First-principles data

We ran DD-PBE0 on the self-trapped-hole peroxide state (q = +2) in a-In-Ga-Zn-O with In:Ga:Zn = 4:2:3 (in a few-Å radius around an O site at the VB edge, original nearest neighbors Zn 1.91 Å, In 2.11 Å, In 2.12 Å) (remark: a learned potential made the glass; not checked against measurements, and a related check on crystals missed; one site in one model) and found that its (2+/0) charge transition level below the CBM is 1.87 eV and its (2+/0) charge transition level above the VBM is 1.19 eV.
We ran r²SCAN on N on O's site in amorphous InGaZnO4 (at an O site originally bonded to Ga at 1.90 Å, Zn at 2.13 Å, In at 2.18 Å, In at 2.25 Å) (remark: a learned potential made the glass; not checked against measurements, and a related check on crystals missed; a single hole may be bound too weakly; one site in one model) and found that its (+/0) charge transition level below the CBM is 0.83 eV, its (0/-) charge transition level below the CBM is 0.66 eV, its (+/0) charge transition level above the VBM is 0.61 eV and its (0/-) charge transition level above the VBM is 0.77 eV.
We ran r²SCAN on H_i in a-In-Ga-Zn-O (In:Ga:Zn = 1:4:1) (independent structural model 3 with 174 atoms) (remark: a learned potential made the glass; not checked against measurements; the RPA puts such levels lower in energy) and found that its (+1/-1) CTL below the CBM (minimum-energy site for each charge, hydridic H only at -1) is -0.47 eV and its E_CBM − ε(+1/-1), each charge state in its own ground-state site is -0.40 eV.
We ran r²SCAN on amorphous indium zinc oxide (In:Zn = 1:1) with self-trapped holes forming a peroxide defect of charge +2 (on atoms within a few Å of an O site at the top of the valence band, originally bonded to Zn at 2.00 Å, In at 2.09 Å, Zn at 2.09 Å, In at 2.17 Å) (remark: a learned potential made the glass; not checked against measurements, and a related check on crystals missed; one site in one model) and found that its (2+/0) charge transition level below the CBM is 0.79 eV and its (2+/0) charge transition level above the VBM is 0.00 eV.
When self-trapped holes (a peroxide at charge +2) in amorphous In-Ga-Zn oxide (In:Ga:Zn = 2:3:1) (on atoms within a few Å of an O site at the top of the valence band, originally bonded to Zn at 1.92 Å, Zn at 1.94 Å, In at 2.02 Å) is calculated with r²SCAN (remark: a learned potential made the glass; not checked against measurements, and a related check on crystals missed; one site in one model; the holes would rather be in the valence band), the (2+/0) charge transition level below the CBM is 1.75 eV and the (2+/0) charge transition level above the VBM is -0.04 eV.
We ran HISS on O_i in a-In-Ga-Zn-O (In:Ga:Zn = 10:1:1) (peroxide site, bond lengths at q = 0: O–In 2.09 and 2.24 Å on one end, O–Zn 2.06 Å and O–In 2.14 Å on the other) (remark: a learned potential made the glass; not checked against measurements, and a related check on crystals missed; a single hole may be bound too weakly; one site in one model; a lower form of another sort isn't counted) and found that its (0/-) charge transition level below the CBM is 0.59 eV, its (-/2-) charge transition level below the CBM is 1.81 eV, its (0/-) charge transition level above the VBM is 2.46 eV and its (-/2-) charge transition level above the VBM is 1.25 eV.
We ran HSE06 (relaxed in HSE06) on self-trapped holes (a peroxide at charge +2) in amorphous In-Ga-Zn oxide (In:Ga:Zn = 5:1:6) (on atoms within a few Å of an O site at the top of the valence band, originally bonded to Ga at 1.88 Å, Zn at 2.00 Å, In at 2.15 Å, Zn at 2.17 Å) (remark: a learned potential made the glass; not checked against measurements, and a related check on crystals missed; one site in one model; includes a lasting rearrangement of the glass) and found that its (2+/0) charge transition level below the CBM is 1.34 eV, its (2+/+) charge transition level below the CBM is 0.73 eV, its (2+/0) charge transition level above the VBM is 0.88 eV and its (2+/+) charge transition level above the VBM is 1.48 eV.
We ran HSE06 (relaxed in HSE06) on one F atom replacing one O atom in amorphous In-Ga-Zn oxide (In:Ga:Zn atomic ratio 1:3:2) (O site with d(O–Ga) = 1.89 Å and d(O–Zn) = 1.99, 1.99, 2.00 Å in the defect-free cell) (remark: a learned potential made the glass; not checked against measurements; one site in one model; the ion has left its site, so it's more like an interstitial near a neutral vacancy; includes a lasting rearrangement of the glass) and found that its (+/-) charge transition level below the CBM is -0.59 eV.